Calculated properties

* CsInW$_{2}$O$_{8}$ in #164: r2SCAN (remark: without LO-TO splitting) highest Γ-point phonon frequency 1018 cm^-1
* NiAlGe in F-43m: LDA (remark: without LO-TO splitting) highest Γ-point phonon frequency 291 cm^-1
* Cd2Mg3S3Se2 in R3m: r2SCAN (remark: without LO-TO splitting) highest Γ-point phonon frequency 371 cm^-1
* TlBiS$_{2}$ in #166, at p = 0.5 GPa: r2SCAN (remark: without LO-TO splitting) highest Γ-point phonon frequency 245 cm^-1
* α-Ta$_{2}$C in #164, under biaxial strain of +1.6% in the (11$\bar{2}$0) plane: r2SCAN (remark: without LO-TO splitting) highest Γ-point phonon frequency 656 cm^-1
* ordered Mg$_{0.5}$Zn$_{0.5}$Y in #225: MACE-MPA-0 (machine-learned potential) (remark: without LO-TO splitting) highest Γ-point phonon frequency 213 cm^-1
* ordered Zr$_{1.5}$Ti$_{0.5}$BiP in #156: PET-OMat-S (machine-learned potential) (remark: without LO-TO splitting) highest Γ-point phonon frequency 373 cm^-1
* Cu$_{3}$PtGa$_{4}$ in #123: PBEsol (remark: without LO-TO splitting) highest Γ-point phonon frequency 195 cm^-1
* SrAu$_{5}$ in #216: PBEsol (remark: without LO-TO splitting) highest Γ-point phonon frequency 210 cm^-1
* Pb$_{3}$Zn$_{2}$Te$_{5}$ in #119, at the lattice parameters of Hg$_{3}$Zn$_{2}$Te$_{5}$: PBEsol (remark: without LO-TO splitting) highest Γ-point phonon frequency 230 cm^-1
* H$_{3}$SBr in #160, +3% strain along [1$\bar{1}$00], no Poisson relaxation: rVV10 (remark: without LO-TO splitting) highest Γ-point phonon frequency 2126 cm^-1
* ordered Sc$_{0.5}$In$_{0.5}$N in #166: PBEsol (remark: without LO-TO splitting) highest Γ-point phonon frequency 580 cm^-1